At the HSE level, the Y-Rh-Pd-Ga compound YRh2PdGa4 (space group R-3m, No. 166) shows a density of states within about 0.4 eV of the Fermi level of 0.332 states/eV per atom. According to r²SCAN, the hafnium titanium vanadium nitride Hf2TiVN4 (space group R-3m, No. 166) has a volume of 10.4 Å³ per atom. According to vdW-DF-cx, a (1 0 0)-oriented ordered In0.8Ga0.2As0.2Sb0.8 surface (space group I-4m2, No. 119) (6.7 Å film) has an electron affinity of 4.33 eV. According to GGA-PBEsol, Cs4TeHI (space group I4mm, No. 107) has a volume of 45.2 Å³ per atom. According to rev-vdW-DF2, the neutral Pt self-interstitial in titanium platinum sulfide TiPtS4 (space group P-3m1, No. 164) (24-atom cell) has a largest shift of a host atom of 0.182 Å. At the DFT-LDA level, a (11-20)-oriented ordered In0.5Ga1.5NAs surface (space group R3m, No. 160) (9.1 Å film) shows an ionization energy of 4.77 eV. According to r2SCAN+SOC, the (10-10) surface of Pt-Al compound Pt5Al (space group P-62m, No. 189) (8.3 Å film) has a density of states within about 0.2 eV of the Fermi level of 0.976 states/eV per atom. According to PBEsol+DMFT, the (1 0 0) surface of rhodium cobalt antimonide Rh2CoSb (space group I4/mmm, No. 139) (3.9 Å film) has a largest lasting moment of a d shell in the paramagnet of 1.782 μB and a largest instantaneous moment of a d shell of 1.960 μB. According to MACE-MPA-0 (machine-learned potential), Ni3PdAu3In2 (space group Cm) has a shear modulus (Hill average) of 31.59 GPa, a Young's modulus (Hill average) of 87.56 GPa, a highest zone-centre vibration of the computed cell of 166.0 cm⁻¹, an energy of mixing from Pd4Au3In2 and Ni4Au3In2 in the C2/m structure of 16.81 meV/atom, a Poisson's ratio (Hill average) of 0.386 and a longitudinal speed of sound in a polycrystal of 3.634 km/s. According to GGA-PBEsol, a Sb-on-Te substitution in HfTeH2 (space group R3m, No. 160) (1 in 16) (remark: doubtful) has a substitution energy of 1.00 eV. According to HLE17, the (110) surface of NaCuC2 (space group P4/mmm) (7.9 Å film) has an ionization energy of 6.26 eV. According to DFT-LDA, Pb substituting for Li in Cs3Li3As2 (space group R-3m) (1 in 12) has a theoretical widest gap near the Fermi level of 0.501 eV and a theoretical gap between filled and empty levels of 0.070 eV. At the GGA-PBEsol level, a neutral Mg-on-Ga antisite defect in Mg-Ru-Ni-Ga compound MgRuNiGa (space group F-43m, No. 216) (32-atom cell) shows a density of states within about 0.4 eV of the Fermi level of 0.511 states/eV per atom. According to r²SCAN, a Pd-on-Ta substitution (3-fold site) in epsilon-TaN (space group P-62m, No. 189) (1 in 18) has a lattice constant a of 5.210 Å, a lattice constant c of 2.905 Å, a mean distance from the doped site to its 3 nearest neighbours of 2.165 Å and a change in volume per atom of 0.219 %. At the LDA (VWN) level, a thin (0001)-oriented layer of Li (about 15 Å thick, with Mn for the outermost Li) shows a density of states within about 0.2 eV of the Fermi level of 0.778 states/eV per atom, a spin polarisation near the Fermi level of -40.49 % and a largest spin moment on one atom of 4.005 μB. According to r²SCAN, a Cr-on-vanadium substitution in barium vanadium oxide Ba3V2O8 (space group R-3m, No. 166) (1 in 4) has a substitution energy of 3.11 eV. At the r²SCAN level, a (1 0 0)-oriented Bi2O2Se surface (space group C2/c, No. 15) (4.1 Å film) shows a surface energy of 0.21 J/m². According to r²SCAN, Au4Ag2Cd2Sn (space group C2/m) has a volume of 19.3 Å³ per atom. According to r²SCAN, Sn2Hg3RbCsS8 (space group P1, No. 1) has a density of 4.856 g/cm³, a mean distance to the nearest neighbour of 2.549 Å, a lattice constant a of 6.830 Å, a lattice constant b of 8.012 Å, a lattice constant c of 9.285 Å and a mean distance from Cs to its 9 nearest neighbours of 3.808 Å. At the r²SCAN level, a Te-on-As substitution (6-fold site) in tungsten arsenide WAs2 (space group C2/m, No. 12) (1 in 24) shows a substitution energy of 1.48 eV. According to r2SCAN+rVV10, the (1 1 0) surface of Ir-Cu-Al compound Ir5CuAl4 (space group P4/mmm, No. 123) (6.3 Å film) has a density of states within about 0.2 eV of the Fermi level of 0.688 states/eV per atom. According to GGA-PBEsol, W4Ni9 (space group R-3m) has a volume of 11.8 Å³ per atom. At the GGA-PBEsol level, a Fe-on-Sn substitution in strontium tin oxide Sr2SnO4 (space group Cmce, No. 64) (1 in 4) shows a net spin moment of the cell of 4 μB and a largest spin moment on one atom of 3.046 μB. At the GGA-PBEsol level, SrCaAu2Sn2 (space group P-3m1) shows a lattice constant a of 4.781 Å and a lattice constant c of 7.478 Å. As measured, PuOBr (P4/nmm) has a formation enthalpy of -206.4 kcal/mol (298 K). According to GGA-PBEsol, PuOBr (space group P4/nmm, No. 129) has a formation energy of -2.69 eV per atom. According to GGA-PBEsol, a (1 0 0)-oriented BaLi2SiTe4 surface (space group I-42m, No. 121) (7.5 Å film) has a surface energy of 0.30 J/m². At the r²SCAN level, InBi (space group P2/m) shows a density of states within about 0.4 eV of the Fermi level of 0.490 states/eV per atom. According to GGA-PBEsol, a neutral Zn vacancy in ZnB2CrO6 (space group R-3, No. 148) (40-atom cell, from the pure elements) has a formation energy of 4.01 eV. According to HISS, the (001) surface of Ni3Si4 (space group C2/m) (17.9 Å film) has a theoretical band gap of 0.00 eV. At the DFT-LDA level, the (1 0 0) surface of Nb-W compound Nb4W5 (space group I4/mmm, No. 139) (14.4 Å film) shows a density of states within about 0.2 eV of the Fermi level of 0.839 states/eV per atom. According to PET-OMat-S (machine-learned potential), the Mn-Cd compound MnCd6 (space group Cmcm, No. 63) has a bulk modulus of 57 GPa. According to HSE, Ga substituting for Si (3-fold site) in Hf3Cu4Si4 (space group C2/m) (1 in 12) has a density of states within about 0.4 eV of the Fermi level of 0.295 states/eV per atom.